First-principles data

F-terminated Si(111) (one F per surface Si atom), etch step (*Si)3SiF + NH3(g) → (*Si)3Si(NH2) + HF(g) (NH3 replacing F), 1.15 nm² slab model
functional: r²SCAN+rVV10
change in outward dipole moment per cell after the reaction step and removal of any gaseous product, relative to the surface before the step: 0.36 e Å

α-cristobalite SiO2(101) with 4.9 single silanols per nm², etch step (*O)3Si(CF3) + H2O(g) → (*O)2Si(CF3)(OH) + *OH (H2O breaking the Si-O back bond), 1.63 nm² cell
functional: r²SCAN+rVV10
change Δp in the outward component of the cell's electric dipole moment from the starting surface to the final state with products adsorbed: 0.18 e Å